According to HSE06, AlInSbBi [#25] ((010) plane strained biaxially by -1.6%) has a calculated band gap of 0.24 eV.
According to HISS, NaGaS2 [#140] has a calculated band gap of 4.20 eV.